Calculations on tetragonal In9YLa2 (space group P4/mmm, tetragonal) with r2SCAN yield an In 5s PDOS per atom integrated over occupied states of 1.1, a DOS-weighted average of E − E_F over occupied In 5s states of -5.21 eV, an In 5p PDOS per atom integrated over occupied states of 1.8 and a DOS-weighted average of E − E_F over occupied In 5p states of -2.67 eV.
With r2SCAN, we obtain for monoclinic IrCa2Si2 (space group C2/m, monoclinic) an Ir 5d PDOS per atom integrated over occupied states of 8.3, a DOS-weighted average of E − E_F over occupied Ir 5d states of -3.18 eV, a Si 3p PDOS per atom integrated over occupied states of 3.4 and a DOS-weighted average of E − E_F over occupied Si 3p states of -2.81 eV.
Calculations on V2RhPtH (space group P4/mmm) with r2SCAN yield a H 1s PDOS per atom integrated over occupied states of 1.1 and a DOS-weighted average of E − E_F over occupied H 1s states of -8.24 eV.
With r2SCAN, we obtain for monoclinic Li2Cr2O7·2H2O (space group Cc, monoclinic) a Cr 3d PDOS per atom integrated over occupied states of 3.9, an occupied Cr 3d band center relative to the valence band maximum of -3.38 eV, an O 2p PDOS per atom integrated over occupied states of 4.8, an occupied O 2p band center relative to the valence band maximum of -2.05 eV, a H 1s PDOS per atom integrated over occupied states of 0.3 and an occupied H 1s band center relative to the valence band maximum of -6.09 eV.